{"formula": "fcc Ni", "case": "substitutional Au atom (AuNi), 1 out of 27", "xc": "r2SCAN meta-GGA", "remark": "doubtful: it includes the strain energy of another functional's geometry", "substitution energy E_sub [eV]": 0.81}
{"formula": "NbWS2Se2", "sg": "P-6m2", "case": "substitutional F on the S site (FS), 1 out of 8", "xc": "rev-vdW-DF2", "remark": "doubtful: it includes the strain energy of another functional's geometry", "substitution energy E_sub [eV]": -1.83}
{"formula": "ordered Ga0.5Al0.5N", "sg": "C222", "case": "substitutional Pb on the Al site (PbAl), -0.5% biaxial strain in the (110) plane (cubic {100}), 1 in 8 substituted", "xc": "PBE+D3(BJ)", "remark": "doubtful: it includes the strain energy of another functional's geometry", "substitution energy E_sub [eV]": 6.10}
{"formula": "NiAs-type ZrTe", "sg": "P63/mmc", "case": "Pb substituting for Zr, 1 in 18", "xc": "PET-OMat-S (machine-learned potential)", "substitution energy E_sub [eV]": 2.17}
{"formula": "ordered In0.5Ga0.5Te", "sg": "R-3m", "case": "substitutional Ni on the In site (NiIn), 1 out of 7", "xc": "optB88-vdW", "remark": "doubtful: it includes the strain energy of another functional's geometry", "substitution energy E_sub [eV]": 0.66}
{"formula": "GaAl5N6 (gallium aluminum nitride)", "sg": "P3m1", "case": "substitutional Ge on the Al site (GeAl) (site 3 of 5), 1 out of 20", "xc": "vdW-DF-C09", "remark": "doubtful: it includes the strain energy of another functional's geometry", "substitution energy E_sub [eV]": 4.76}
{"formula": "Cu2ZnSnS4 (copper zinc tin sulfide)", "sg": "I-4", "case": "substitutional Cr on the Sn site (CrSn), 1 out of 4", "xc": "WC", "remark": "doubtful: it includes the strain energy of another functional's geometry", "substitution energy E_sub [eV]": 0.01}
{"formula": "TaNb2P3 (tantalum niobium phosphide)", "sg": "P-6m2", "case": "substitutional Hf on the Nb site (HfNb), 1 out of 8", "xc": "DFT (PBEsol)", "remark": "doubtful: it includes the strain energy of another functional's geometry", "substitution energy E_sub [eV]": -0.07}
{"formula": "γ-Ge3N4", "sg": "Fd-3m", "case": "substitutional In on the Ge site (InGe) (4-fold site), 1 out of 12", "xc": "DFT (PBEsol)", "substitution energy E_sub [eV]": 2.11}
{"formula": "ordered BiSbSe1.5Te1.5", "sg": "P-1", "case": "substitutional I on the Se site (ISe) (3-fold site), 1 out of 9", "xc": "DFT-LDA", "remark": "doubtful: it includes the strain energy of another functional's geometry", "substitution energy E_sub [eV]": -0.15}
{"formula": "K2Te", "sg": "Fm-3m", "case": "I substituting for Te, 1 in 8", "xc": "MACE-MPA-0 (machine-learned potential)", "substitution energy E_sub [eV]": -0.05}
{"formula": "Mo2S2SeTe", "sg": "P3m1", "case": "Al substituting for Mo (site 4 of 4), 1 in 12", "xc": "DFT-LDA", "substitution energy E_sub [eV]": 2.50}